Simulation summary

| Compound | Space group | Case | Functional | Remark | Result |
|---|---|---|---|---|---|
| ordered W0.5Mo0.5Te2 | - | sheet, biaxially strained in plane by +4% | PBEsol | - | ΔE vs. the undeformed cell 41.02 meV/atom; average in-plane stress (tensile positive) 4.322 N/m |
| La2Ag4PbGa | R-3m | +3.6% shear strain between [1-100] and [0001] | PET-OMat-S (machine-learned potential) | - | ΔE vs. the undeformed cell 0.275 meV/atom; stress in shear 0.169 GPa |
| Ir2RhNiAl4 | P4mm | +2.25% biaxial strain in the (001) plane, other dimensions held | SevenNet-0 (machine-learned potential) | - | ΔE vs. the undeformed cell 15.41 meV/atom; average in-plane normal stress (+ tensile, − compressive) 7.759 GPa |
| monoclinic PtZrS4 | P2/m | -1.5% [010] uniaxial strain | PET-OMat-S+D3(BJ) (machine-learned potential) | - | ΔE vs. the undeformed cell 1.883 meV/atom; σ (uniaxial, tension positive) -2.116 GPa |
| hcp Al | P63/mmc | -2.4% biaxial strain in the (0001) plane, other dimensions held | SevenNet-l3i5 (machine-learned potential) | - | ΔE vs. the undeformed cell 12.68 meV/atom; average in-plane normal stress (+ tensile, − compressive) -5.536 GPa |
| brookite TiO2 | Pbca | -3% [001] uniaxial strain | GFN1-xTB (tight binding) | - | ΔE vs. the undeformed cell 5.608 meV/atom; σ (uniaxial, tension positive) -6.313 GPa |
| TlScS2 | P63/mmc | +2% biaxial strain in the (0001) plane | RPBE | - | ΔE vs. the undeformed cell 5.481 meV/atom; average in-plane normal stress (+ tensile, − compressive) 1.796 GPa |
| tetragonal Sn2Ni3Pt3 | P-4m2 | -2.4% [110] uniaxial strain | PBEsol | - | ΔE vs. the undeformed cell 6.817 meV/atom; σ (uniaxial, tension positive) -6.430 GPa |
| hexagonal Li8GeO6 | P63cm | +3% [1-100] uniaxial strain | PET-OMAD-S (machine-learned potential) | - | ΔE vs. the undeformed cell 3.036 meV/atom; σ (uniaxial, tension positive) 3.446 GPa |
| antifluorite K2Te | - | shear strain of +2.25% between the [001] and [110] directions | AM05 | - | ΔE vs. the undeformed cell 0.469 meV/atom; stress in shear 0.147 GPa |
| rhombohedral ordered Hf0.2Ti0.8N | R-3m | +1% equibiaxial strain in (0001) | GFN1-xTB (tight binding) | - | ΔE vs. the undeformed cell 2.933 meV/atom; average in-plane normal stress (+ tensile, − compressive) 3.906 GPa |
| rhombohedral PtNi | R-3m | +2% equibiaxial strain in (0001) | PBE | doubtful | ΔE vs. the undeformed cell 12.94 meV/atom |
| FeSi-type CoSi | - | -1.5% equibiaxial strain in (001) | PET-MAD-S 1.6 (machine-learned potential) | - | ΔE vs. the undeformed cell 6.110 meV/atom; average in-plane normal stress (+ tensile, − compressive) -6.424 GPa |
| Ru6Ir | P-3m1 | +1.6% biaxial strain in the (10-10) plane, other dimensions held | GFN1-xTB (tight binding) | - | ΔE vs. the undeformed cell 12.04 meV/atom; average in-plane normal stress (+ tensile, − compressive) 7.341 GPa |
| rhombohedral FeCdOS | R3m | -1% [0001] uniaxial strain | PET-OMat-S (machine-learned potential) | doubtful: it relaxed to a cell whose proportions differ from the given one's by over 8% | ΔE vs. the undeformed cell 0.615 meV/atom; σ (uniaxial, tension positive) -1.217 GPa |
| monoclinic Bi4O4SeTe | C2/m | uniaxial [001] strain of +3%, laterally clamped | MACE-MPA-0 (machine-learned potential) | - | ΔE vs. the undeformed cell 7.780 meV/atom; σ (uniaxial, tension positive) 4.096 GPa |
| rhombohedral Al8BC5 | R-3m | -0.8% [0001] uniaxial strain | PBEsol | - | ΔE vs. the undeformed cell 0.660 meV/atom; σ (uniaxial, tension positive) -2.152 GPa |
| BiTeI | - | sheet, biaxially strained in plane by +0.75% | PET-OMAD-S (machine-learned potential) | - | ΔE vs. the undeformed cell 0.574 meV/atom; average in-plane stress (tensile positive) 0.222 N/m |
| K3NaS2O8 | P-3m1 | +2.4% biaxial strain in the (10-10) plane | PBEsol | - | ΔE vs. the undeformed cell 2.686 meV/atom; average in-plane normal stress (+ tensile, − compressive) 1.474 GPa |
| rhombohedral ordered In0.5Ga1.5O3 | R3 | +3% equibiaxial strain in (0001) | CHGNet 0.3.0 (machine-learned potential) | - | ΔE vs. the undeformed cell 18.68 meV/atom; average in-plane normal stress (+ tensile, − compressive) 9.012 GPa |
| wurtzite AlAs | P63mc | +3% shear strain between [0001] and [11-20] | LDA | - | ΔE vs. the undeformed cell 2.013 meV/atom; stress in shear 0.954 GPa |
| tetragonal ordered SrHf0.5Ti0.5O3 | P4/m | uniaxial [001] strain of -1.5%, laterally clamped | PBEsol | - | ΔE vs. the undeformed cell 3.538 meV/atom; σ (uniaxial, tension positive) -5.815 GPa |
| tetragonal GeSc2Se2Te2 | I-4m2 | +0.8% equibiaxial strain in (001) | PBEsol | - | ΔE vs. the undeformed cell 1.371 meV/atom; average in-plane normal stress (+ tensile, − compressive) 1.261 GPa |
| Au2CuIn | P4/mmm | +2% biaxial strain in the (001) plane | PET-MAD-S 1.6 (machine-learned potential) | - | ΔE vs. the undeformed cell 1.829 meV/atom; average in-plane normal stress (+ tensile, − compressive) 0.882 GPa |
| monoclinic ordered PbS0.25Se0.5Te0.25 | C2/m | -1% [010] uniaxial strain | PBEsol | - | ΔE vs. the undeformed cell 0.521 meV/atom; σ (uniaxial, tension positive) -0.563 GPa |
| MoSe2 | - | sheet, biaxially strained in plane by +0.5% | GFN1-xTB (tight binding) | - | ΔE vs. the undeformed cell 0.482 meV/atom; average in-plane stress (tensile positive) 0.467 N/m |
| MnCoPt3Pd3 | P-4m2 | -3.6% uniaxial strain along [001] | PET-OMat-S (machine-learned potential) | - | ΔE vs. the undeformed cell 6.670 meV/atom; σ (uniaxial, tension positive) -3.885 GPa |
| rhombohedral TiBaO3 | - | +2.4% equibiaxial strain in (0001) | rigid-ion Morse (force field) | doubtful | ΔE vs. the undeformed cell 16.33 meV/atom; average in-plane normal stress (+ tensile, − compressive) 8.151 GPa |
| trigonal Ga2NP | P3m1 | (0001) plane strained biaxially by +2%, remaining dimensions unchanged | PET-OMAD-S (machine-learned potential) | - | ΔE vs. the undeformed cell 9.054 meV/atom; average in-plane normal stress (+ tensile, − compressive) 4.524 GPa |
| orthorhombic ordered Ga0.5Al0.5P | Pmn21 | (001) plane strained biaxially by +3%, remaining dimensions unchanged | PBEsol | - | ΔE vs. the undeformed cell 20.31 meV/atom; average in-plane normal stress (+ tensile, − compressive) 5.134 GPa |
| hexagonal diamond Si | P63/mmc | +3.6% biaxial strain in the (0001) plane | SevenNet-0 (machine-learned potential) | - | ΔE vs. the undeformed cell 27.74 meV/atom; average in-plane normal stress (+ tensile, − compressive) 5.646 GPa |
| monoclinic ordered CdSe0.25Te0.75 | Cm | +2.4% equibiaxial strain in (100) | Stillinger-Weber (force field) | - | ΔE vs. the undeformed cell 9.832 meV/atom; average in-plane normal stress (+ tensile, − compressive) 1.984 GPa |